First-principles data

an optimally tuned hybrid (PBE-based) gives Zn2PN3 (Cmc21) a tuned share of exact exchange at short range of 25.0 % and a spread of the Wannier function that it's tuned on of 1.35 Å².